Computed values

| crystal | symmetry | theory | result |
|---|---|---|---|
| SrZrN₂ | I4̄2d | r²SCAN | energy offset between the first and second valence bands 0.00 eV |
| YPt₅Si₂ | Immm | r²SCAN | D(E_F) 0.38 per eV per atom |
| Bi4SnS7 | Cm | r2SCAN+rVV10 shifted to the HSE06 gap | refractive index at 589 nm nearly normal to the ab plane 4.13; index of refraction for b-polarized light (589 nm) 4.98; RI at 589 nm (vibration direction 6° from a) 4.98 |
| Ag₂SnSbSe₄ | I4/mmm | r2SCAN+rVV10 | unscreened plasma energy of the conduction electrons 3.90 eV; minimum Drude plasma frequency over polarization directions 3.78 eV; ħω of the lowest plasmon 16.21 eV; plasmonic figure of merit −ε′/ε″ at 633 nm 0.26; opaque-surface solar absorptance α_sol 40 %; luminous transmittance of a 10 nm thick film 26 % |
| CuUCl₅ | C2/c | r2SCAN+U | Cu magnetic moment -0.06 μB; U magnetic moment 1.93 μB |
| BaZn₂SbAs | P4/nmm | r²SCAN | DOS at E_F with SOC 0.23 per eV per atom |
| rhodium trifluoride | Fd3̄m | r2SCAN shifted to the HSE06 gap | RI (long-wavelength limit) 1.77; electronic part of the relative permittivity (ε_el) 3.12; 589 nm refractive index 1.84; Abbe number (ν_d) 13; direct absorption onset at α = 1 μm⁻¹ 3.28 eV; calculated absorption onset relative to the band gap 0.10 eV |
| Yb(IO₃)₃ | P2₁/c | r2SCAN shifted to the HSE06 gap | direct absorption onset at α = 1 μm⁻¹ 4.40 eV; calculated absorption onset relative to the band gap 0.05 eV; direct absorption onset at α = 10 μm⁻¹ 7.74 eV; direct absorption coefficient at 589 nm 0.00 per μm; theoretical maximum power conversion efficiency of a 0.5 μm thick solar cell from direct absorption 0.0 % |
| Cr₇Se₈ | C2/m | r²SCAN | color coordinate L* 53; a* 8; color parameter b* 3; CIE 1976 a,b chroma 9 |
| Sr5Ru2N6 | C2/c | r²SCAN | first-neighbor distance r(Ru–N) 1.83 Å; first-neighbor distance r(Sr–N) 2.52 Å |
| YNi₂Zn₄ | P4₂/mnm | r²SCAN | free-carrier plasma frequency 4.83 eV; Fermi velocity v_F (rms) 5.68 ×10⁵ m/s; resistivity–mean free path product (ρλ) 12.7 ×10⁻¹⁶ Ω m²; lowest Drude plasma frequency 4.36 eV; Drude plasma energy (maximum over directions) 5.67 eV; resistivity–mean free path product along the best axis 9.91 ×10⁻¹⁶ Ω m² |
| Sc₃InP | Pm3̄m | r²SCAN | λ at the reflectance dip 450 nm; dip reflectance 36 % |
| RbGaUBr6 | P-31c | r2SCAN+U | number of 4p electrons per rubidium atom in filled states 6.0; occupied Rb 4p band center relative to the valence band maximum -10.16 eV; number of 4s electrons per gallium atom in filled states 2.0; occupied Ga 4s band center relative to the valence band maximum -2.76 eV; number of 4p electrons per gallium atom in filled states 0.9; number of 6d electrons per uranium atom in filled states 2.2 |
| CeEuP2 | R-3m | r2SCAN+rVV10 | ρ × λ (worst axis) 118 ×10⁻¹⁶ Ω m²; spin polarisation of the current 98 % |
| Y2CuAg | Amm2 | r²SCAN | free-carrier plasma frequency 3.68 eV; Fermi velocity v_F (rms) 3.70 ×10⁵ m/s; resistivity–mean free path product (ρλ) 14.4 ×10⁻¹⁶ Ω m²; lowest Drude plasma frequency 3.41 eV; Drude plasma energy (maximum over directions) 3.90 eV; resistivity–mean free path product along the best axis 12.5 ×10⁻¹⁶ Ω m² |
| HgGe₂S₄ | I4/m | r2SCAN+rVV10 | energy offset between the first and second valence bands 0.77 eV |